Calculated properties

compound; space group; functional; hyperbolic window width [eV]; ⟨ε2^inter⟩ (800–2500 nm)
Zn4AuCa5; P4/mmm, no. 123; r2SCAN; 0.00; 13
Zn5Ni5Y2; Pmmm, no. 47; r2SCAN; 0.00; 34
In4Au3Ba; P4/mmm, no. 123; r2SCAN; 0.00; 36
Au3Mg2Sc; P-3m1, no. 164; r2SCAN; 0.00; 45
Mn2Si; P-62m, no. 189; r2SCAN; 0.00; 32
La4AsPTe2; P2/m, no. 10; r2SCAN+rVV10; 0.00; 5.3
Pt2PdGe; Fmmm; r2SCAN; 0.00; 40
GaIrNiBa; R3m, no. 160; r2SCAN; 0.00; 37